Computed values

At the BEEF-vdW level, the (100) face of SnPd8As2 (P-1) (4.5 Å slab) shows a work function φ of 4.88 eV.
At the hybrid DFT (HSE06) level, the (100) face of Zn3Au2 (Fdd2) (9.2 Å slab) shows a work function φ of 4.67 eV.
At the DFT (PBEsol) level, a (10-11) thin film of Pd2Cr2C (~7 Å thick, indexed on the ordered crystal's axes) (remark: doubtful) shows a work function φ of 4.62 eV.
According to HSE12s, a (11-20) thin film of PtKF6 (approximately 7 Å thick, with Cl on the outermost F sites) (remark: doubtful: this k-mesh is coarse for a metal) has a work function φ of 7.85 eV.
At the HISS level, the (10-11) face of Sn4CuNi2 (R-3m) (7.1 Å slab) shows a work function φ of 4.50 eV.
At the DFT (PBEsol) level, the (001) face of V3Ti2C4 (C2/m) (19.0 Å slab) shows a work function φ of 3.11 eV.
At the r2SCAN+rVV10 level, the (10-10) face of Ga4NiRu2La (R-3m) (4.8 Å slab) shows a work function φ of 4.29 eV.
At the DFT (PBEsol) level, a (11-20) thin film of BiZrHfSb (approximately 10 Å thick, with Sn on the outermost Bi sites) shows a work function φ of 4.04 eV.